{"compound": "In2Ge2Ga2Te5Se", "space_group": "Amm2", "method": "PET-MAD-S 1.6 (machine-learned potential)", "remark": "doubtful: the cell and its end members may not have kept one structure", "ΔH_mix relative to InGeGaTe3 (I4mm) and InGeGaSe3 (I4mm) [meV atom⁻¹]": 15.67}
{"compound": "In2Ge2Ga2TeSe5", "space_group": "Amm2", "method": "DFT (LDA)", "remark": "doubtful: it includes the strain energy of another functional's geometry", "ΔH_mix relative to InGeGaTe3 (I4mm) and InGeGaSe3 (I4mm) [meV atom⁻¹]": -2.305}